Simulation summary

1. VCrMnSi (F-43m, #216): DFT-PBEsol D(E) averaged from about 0.4 eV below to about 0.4 eV above E<sub>F</sub> 0.802 states/eV per atom, spin polarization P close to the Fermi level -39.04 %, max. atomic spin moment m<sub>s</sub> 1.125 Bohr magnetons
2. AgSi<sub>2</sub>Bi<sub>2</sub>As (Cc, #9): DFT-r2SCAN D(E) averaged from about 0.4 eV below to about 0.4 eV above E<sub>F</sub> 0.229 states/eV per atom, formation energy referenced to the Cc phases of AgSi<sub>2</sub>As<sub>3</sub> and AgSi<sub>2</sub>Bi<sub>3</sub> 47.88 meV per atom
3. Hf<sub>2</sub>Zr<sub>2</sub>Co<sub>2</sub>In<sub>5</sub> (P2/m, #10), Zr<sub>i</sub><sup>×</sup>, 33-atom simulation cell: DFT-PBEsol D(E) averaged from about 0.4 eV below to about 0.4 eV above E<sub>F</sub> 0.569 states/eV per atom
4. Cu<sub>3</sub>Sn (P6<sub>3</sub>/mmc, #194): r2SCAN+SOC D(E) averaged from about 0.4 eV below to about 0.4 eV above E<sub>F</sub> 0.250 states/eV per atom
5. Pt2NiCuAl6 (P3m1), neutral Al vacancy (next to 3 Cu and 3 Pt), 30-atom cell: r2SCAN+SOC D(E) averaged from about 0.4 eV below to about 0.4 eV above E<sub>F</sub> 0.230 states/eV per atom
6. Ti<sub>2</sub>TaSi<sub>6</sub> (C222, #21): N12 D(E) averaged from about 0.4 eV below to about 0.4 eV above E<sub>F</sub> 0.327 states/eV per atom
7. CrZrTaC<sub>3</sub> (Imm2, #44), N<sub>C</sub> (site 1 of 3), 1/15 substitution: DFT-HSE06 D(E) averaged from about 0.4 eV below to about 0.4 eV above E<sub>F</sub> 0.099 states/eV per atom, spin polarization P close to the Fermi level -25.58 %, cell spin magnetic moment 13.72 Bohr magnetons, max. atomic spin moment m<sub>s</sub> 2.610 Bohr magnetons
8. MoNiB2 (Pnma), neutral Ni-on-Mo antisite, 32-atom cell: DFT-PBEsol D(E) averaged from about 0.4 eV below to about 0.4 eV above E<sub>F</sub> 0.368 states/eV per atom
9. Si5C (P2/m): SG4 D(E) averaged from about 0.4 eV below to about 0.4 eV above E<sub>F</sub> 0.130 states/eV per atom
10. AgCu2 (Fd-3m), neutral Ag vacancy, 24-atom cell: DFT (LDA) D(E) averaged from about 0.4 eV below to about 0.4 eV above E<sub>F</sub> 0.313 states/eV per atom
11. WSe3 (Cmcm): DFT (LDA) D(E) averaged from about 0.4 eV below to about 0.4 eV above E<sub>F</sub> 0.477 states/eV per atom
12. Sr<sub>3</sub>Pd<sub>7</sub>Al<sub>2</sub> (C2/m, #12), Al<sub>Sr</sub><sup>×</sup> (16-fold site), 36-atom simulation cell: DFT-HSE06 D(E) averaged from about 0.4 eV below to about 0.4 eV above E<sub>F</sub> 0.315 states/eV per atom